Simulation summary

1. adsorbed F atom on the W(100) surface, 1.2 × 10¹⁴ F atoms/cm², lowest-energy position: r2SCAN+rVV10 on rescaled rev-vdW-DF2 geometries (remark: the same calculation in rev-vdW-DF2 missed its lab check on pure metals) binding energy of F with respect to gaseous HF less half a H2 molecule, negative if exothermic -1.91 eV
2. bare GaAs(111)A-(2×2), reaction InCl(g) → InCl* (adsorption of a growth species), 1.66 nm² surface cell: RPBE//r2SCAN+rVV10 (remark: not checked against measurements) adsorbate binding energy Eb (negative if bound) 0.00 eV
3. atomic O on the N-terminated ε-TaN(10-11) surface, 1.2 × 10¹⁴ O atoms/cm², lowest-energy position: RPBE on rescaled rev-vdW-DF2 geometries (remark: the same calculation in rev-vdW-DF2 missed its lab check on pure metals) ΔE_O = E(O*) − E(*) − [E(H2O, gas) − E(H2, gas)] -1.96 eV
4. atomic S on the Cu(100) surface, 1.7 S atoms/nm², most stable site: BEEF-vdW on rescaled rev-vdW-DF2 geometries (remark: the same calculation in rev-vdW-DF2 missed its lab check on pure metals) ΔE_S = E(S*) − E(*) − [E(H2S, gas) − E(H2, gas)] -1.58 eV
5. one N2 molecule on a pristine isolated InSe monolayer: rev-vdW-DF2 on r2SCAN+rVV10 geometries (remark: r2SCAN+rVV10 missed its lab check on the few such cases measured) physisorption energy E_phys (negative if exothermic) -0.078 eV, energy at the in-pore minimum relative to the free gas 2.25 eV
6. one H2S molecule on free-standing monolayer h-BN with a triangular 16-atom hole (ten B and six N) whose 12 rim atoms are replaced by O, the relaxed defect's two sides differ, and one is called the upper: HSE06-D3(BJ) on r2SCAN+rVV10 geometries (remark: r2SCAN+rVV10 missed its lab check on the few such cases measured) ΔE_ads for physisorption on the top side, negative when bound -0.243 eV
7. bare InP(111)A-(2×2), reaction Sb2(g) → Sb2* (adsorption of a growth species), 1.80 nm² surface cell: ωB97M-V//r2SCAN+rVV10 (remark: not checked against measurements; its electronic state is in doubt) adsorbate binding energy Eb (negative if bound) -1.91 eV
8. adsorbed F atom on the Mo(111) surface, 1.9 × 10¹⁴ F atoms/cm², lowest-energy position: RPBE on rescaled rev-vdW-DF2 geometries (remark: the same calculation in rev-vdW-DF2 missed its lab check on pure metals) binding energy of F with respect to gaseous HF less half a H2 molecule, negative if exothermic -1.27 eV
9. C adsorbate on a stepped Ru(10-15) slab, 1.0 × 10¹⁴ C atoms/cm², lowest-energy position: r2SCAN+rVV10 on rescaled rev-vdW-DF2 geometries (remark: the same calculation in rev-vdW-DF2 missed its lab check on pure metals) Ead for CH4(g) → C(ad) + 2 H2(g) (Ead < 0 exothermic) 1.14 eV
10. adsorbed Si atom on the Pd(111) surface, 1.7 × 10¹⁴ Si atoms/cm², lowest-energy position: rev-vdW-DF2 (remark: this method missed its lab check on pure metals) E_ads(Si) referenced to Si(s), negative if exothermic -1.33 eV
11. adatom of fluorine on the CoSi2(110) surface terminated by a mixed cobalt–silicon layer, 1.2 × 10¹⁴ F atoms/cm², lowest-energy position: BEEF-vdW on rescaled rev-vdW-DF2 geometries (remark: the same calculation in rev-vdW-DF2 missed its lab check on pure metals) binding energy of F with respect to gaseous HF less half a H2 molecule, negative if exothermic -1.20 eV
12. one H2O molecule on free-standing graphene with a trivacancy: HSE06-D3(BJ) on r2SCAN+rVV10 geometries (remark: r2SCAN+rVV10 missed its lab check on the few such cases measured; the molecule can also react with the sheet) physisorption energy E_phys (negative if exothermic) -0.153 eV
13. atomic O on the Si-terminated ZrSi2(021) surface, axes c < a < b, 1.6 O atoms/nm², most stable site: RPBE on rescaled rev-vdW-DF2 geometries (remark: the same calculation in rev-vdW-DF2 missed its lab check on pure metals) ΔE_O = E(O*) − E(*) − [E(H2O, gas) − E(H2, gas)] -1.08 eV
14. one Ar atom on free-standing monolayer h-BN with a 16-atom hole (four rings, fused as in pyrene) whose 10 rim atoms each carry one H, relaxed defect asymmetric between its two sides, one designated the upper: HSE06-D3(BJ) on r2SCAN+rVV10 geometries (remark: r2SCAN+rVV10 missed its lab check on the few such cases measured) adsorption energy (in its physisorption well on the way in from above, negative if bound) -0.117 eV